We ran SevenNet-0+D3(BJ) (machine-learned potential) on AlGaSnI<sub>6</sub> in #146 and found that its enthalpy of formation is -0.8 eV/atom.
We ran GGA-PBEsol on Pb3SnSeTe3 in P4/mmm (+2% biaxial strain in the (001) plane) (remark: without LO-TO splitting) and found that its highest phonon wavenumber at q = 0 (without LO–TO splitting) is 120 cm⁻¹.